crystal; space group; theory; result
Hf2NiGa8; P4/mmm; r2SCAN; "shear modulus 42.7 GPa; Young's modulus 114 GPa"
LiAcGeO4; I-4, No. 82; r2SCAN; magnetic moment 0.00 μB per atom